r2SCAN+rVV10 predicts that a supported Pd_2 cluster on 1L SnS2 (1T polytype) (remark: this method missed its lab check; reactions weren't searched for, so a lower one may exist) has an energy of the surface-bond-breaking configuration relative to the lowest-energy intact configuration of -0.49 eV.

r2SCAN+rVV10 predicts that a cluster of 5 Nb atoms on Si(111) with each top Si atom bonded to one CH3 (remark: this method missed its lab check; reactions weren't searched for, so a lower one may exist) has an energy of the surface-bond-breaking configuration relative to the lowest-energy intact configuration of -6.67 eV.